Simulation summary

- InGaSb2 (P3m1): LDA (remark: without LO-TO splitting) top zone-centre optical mode 211 cm-1
- Al8C3Si3 (Cm), +1% biaxial strain in the (001) plane: PBE lattice parameter a 19.09 Å, unit-cell parameter b 3.188 Å, c-axis length 7.470 Å, ρ<sub>calc</sub> 2.468 g/cm3, nearest-neighbor distance averaged over all atoms 2.161 Å, smallest first-neighbour distance of carbon 1.964 Å
- Mn2Sb2Te5 (P-3m1), no spin: rev-vdW-DF2 V/N 25.4 Å³ per atom
- AlB2-type NbB<sub>2</sub>: SevenNet-l3i5 (machine-learned potential) V/N 9.4 Å³ per atom
- diamond (C), -1.5% equibiaxial strain in (001): PBE+D4 calculated E<sub>g</sub> (direct) 5.516 eV; vs measured: unstrained C (diamond, Fd-3m): smallest direct gap = 7.3 eV (Γ25'v to Γ15c)
- SbFeSe<sub>3</sub> (#161): PBEsol ρ<sub>calc</sub> 6.227 g/cm3, nearest-neighbor distance averaged over all atoms 2.482 Å, lattice parameter a 6.733 Å, c-axis length 16.89 Å, mean Se-site bond distance (CN = 3) 2.592 Å
- ordered In<sub>0.8</sub>Al<sub>0.2</sub>P (#44), P = 8 GPa: PBEsol orientationally averaged effective hole mass (harmonic average) 0.307 mₑ
- VSe (#194), using the NiSe cell parameters: SCAN DOS within ~0.2 eV of E<sub>F</sub> 0.302 states/eV per atom, spin polarization near E<sub>F</sub> 23.19 %, maximum site-projected spin moment 2.052 μ_B
- ordered Ga<sub>0.75</sub>Al<sub>0.25</sub>As<sub>0.5</sub>Sb<sub>0.5</sub> (#160): MACE-MPA-0 (machine-learned potential) elastic tensor component C<sub>44</sub> 23.56 GPa
- Ca2ZrTiO6 (P4/mmm): MS2 (remark: doubtful: it includes the strain energy of another functional's geometry) formation enthalpy -3.27 eV atom⁻¹
- Si3GeSn2 (Imm2), -1% biaxial strain in the (001) plane: LDA (remark: doubtful) DOS within ~0.2 eV of E<sub>F</sub> 0.056 states/eV per atom
- Cs<sub>2</sub>CrCl<sub>4</sub> (#139): PBE V/N 32.8 Å³ per atom